compound & space group & system & method & surface energy per unit area [J m-2] \\
\hline
Co4W2K3As6 & Immm & (105) slab & r2SCAN & 0.67 \\
CuBa2O2I & C2/m & (001) slab & r²SCAN+rVV10 & 0.31 \\
SnSc3B & Pm-3m & (100) slab & r²SCAN+rVV10 & 1.58 \\
PtIrSi & Pnma & (211) slab & r2SCAN & 2.39 \\